Calculated properties

SrCr(AsO4)2 (C2/m, monoclinic); r2SCAN+U; n(O 2p) per atom summed over filled states 5.0; DOS-weighted average of E − E_VBM over occupied O 2p states -2.66 eV
GdScGeH (I4/mmm, tetragonal); DFT-r2SCAN; n(Ge 4s) per atom summed over filled states 1.4; occupied Ge 4s band center relative to the Fermi level -8.34 eV; n(Ge 4p) per atom summed over filled states 3.2; occupied Ge 4p band center relative to the Fermi level -1.95 eV; n(H 1s) per atom summed over filled states 1.1; occupied H 1s band center relative to the Fermi level -4.69 eV